Within SCAN, the Ni_Ag× defect in Ni2AgAl3 (P3m1) (24-atom supercell) is found to have a DOS near E_F (about ±0.4 eV) of 0.492 states/eV per atom.
Within r2SCAN+SOC, the Zr_Nb defect in TaNbW2 (P4/mmm) (1 out of 8) is found to have a DOS near E_F (about ±0.4 eV) of 0.798 states/eV per atom.
Y8Ge3SbTe4 (R-3m) was studied in PBEsol, where its DOS near E_F (about ±0.4 eV) equals 0.228 states/eV per atom.
Within r²SCAN, Zr4Pt2Pd2AlGa3 (Imm2) is found to have a DOS near E_F (about ±0.4 eV) of 0.598 states/eV per atom and an E_mix (ref. Zr2PtPdGa2 and Zr2PtPdAl2, both P-6m2) of -5.889 meV per atom.
Cl substituting for Te in Sc3Sb2Te (P63/mmc) (1 in 6) was studied in HSE06, where its DOS near E_F (about ±0.4 eV) equals 0.358 states/eV per atom.
Within PBEsol, MnPd3Zn4 (P4/mmm) is found to have a DOS near E_F (about ±0.4 eV) of 0.427 states/eV per atom, a spin polarisation near the Fermi level of -18.97 % and a largest on-site spin moment of 2.968 μB.
Within PBEsol, LaPd4ZnAl2 (R-3m) is found to have a DOS near E_F (about ±0.4 eV) of 0.464 states/eV per atom.
The V_Pd× defect (next to 3 In and 9 Pd) in Pd5In (R32) (24-atom supercell) was studied in PBEsol, where its DOS near E_F (about ±0.4 eV) equals 0.935 states/eV per atom.
The Hf_Ti defect (site 2 of 3) in Ti5MoCo4 (P4/mmm) (1 out of 20) was studied in PBEsol, where its DOS near E_F (about ±0.4 eV) equals 1.055 states/eV per atom.
A neutral Hf vacancy (site 2 of 2) in Hf3Si (I4/mmm) (36-atom cell) was studied in optPBE-vdW, where its DOS near E_F (about ±0.4 eV) equals 0.873 states/eV per atom.
Within PBEsol, the Sn_i× defect in Hf4SnC2As (P-6m2) (32-atom supercell) (remark: doubtful: the average over energy may be far from the value at the Fermi level itself, and can even change the other way) is found to have a DOS near E_F (about ±0.4 eV) of 0.359 states/eV per atom.
Within rVV10, the Ge_Ta defect (13-fold site) in Ta2Se (P4/nmm) (1 out of 16) is found to have a DOS near E_F (about ±0.4 eV) of 0.506 states/eV per atom.
The C_N defect (site 2 of 2) in Sc4ZnN3 (P63/mmc) (dopant: C, 16.7%) was studied in LDA, where its DOS near E_F (about ±0.4 eV) equals 0.441 states/eV per atom.
The Ag_Pt defect (next to 8 Pt, 2 Sb and 2 Zn) in Pt6ZnSb (P4/mmm) (1 out of 24) was studied in PBEsol, where its DOS near E_F (about ±0.4 eV) equals 0.456 states/eV per atom.
Within LDA, Ag3Sb (P63/mmc) is found to have a DOS near E_F (about ±0.4 eV) of 0.288 states/eV per atom.
Within r2SCAN+rVV10, the Ta_Sr defect in Sr2Pd3 (C2/c) (1 out of 12) is found to have a DOS near E_F (about ±0.4 eV) of 0.401 states/eV per atom.
The v_Co× defect (next to 10 Co and 2 V) in VCo7 (Fm-3m) (32-atom supercell) was studied in r2SCAN+rVV10 (remark: doubtful), where its DOS near E_F (about ±0.4 eV) equals 0.798 states/eV per atom, its spin polarisation near the Fermi level equals -65.48 %, its total magnetization of the cell equals 37.22 μB and its largest on-site spin moment equals 2.066 μB.
A neutral Y interstitial in YGaAl2 (P4/mmm) (32-atom cell) was studied in r2SCAN+SOC, where its DOS near E_F (about ±0.4 eV) equals 0.394 states/eV per atom.
RhPdCuAl (F-43m) was studied in r2SCAN+SOC, where its DOS near E_F (about ±0.4 eV) equals 0.340 states/eV per atom.
Within TM, Zr2TiCN2 (P3m1) is found to have a DOS near E_F (about ±0.4 eV) of 0.330 states/eV per atom.
Within r2SCAN+SOC, TaW3 (P4/mmm) is found to have a DOS near E_F (about ±0.4 eV) of 0.364 states/eV per atom.
Within r²SCAN, B substituting for C in Si4CGe3 (P3m1) (1 in 4) is found to have a DOS near E_F (about ±0.4 eV) of 0.096 states/eV per atom.
Within HSEsol, the Sn_Nb defect in Nb3Mo5 (Im-3m) (1 out of 12) is found to have a DOS near E_F (about ±0.4 eV) of 0.546 states/eV per atom.
The P_C defect in Hf2Nb2CN2 (C2) (1 out of 5) was studied in PBEsol (remark: doubtful: it relaxed to a cell whose proportions differ from the given one's by over 8%), where its DOS near E_F (about ±0.4 eV) equals 0.429 states/eV per atom.